Fr2 O12 W3 Zr1 (C2), O vacancy, site 4c at 0.13 0.69 0.69
functional: r²SCAN with HSE06 band edges
remark: further charges may be stable
zero-phonon energy for hole capture at a centre of charge +1: 3.51 eV
Franck-Condon shift dFC for capture of a hole by a center of charge +1: 0.94 eV
mean phonon energy ħω for hole capture at q = +1: 81 meV
lower bound on the Huang–Rhys factor S for hole capture in charge state +1: 11.6
classical nonradiative hole-trapping barrier (defect charge +1 before capture): 1.75 eV
PL band maximum ħω_max for radiative capture of a VBM hole in charge state +1: 2.57 eV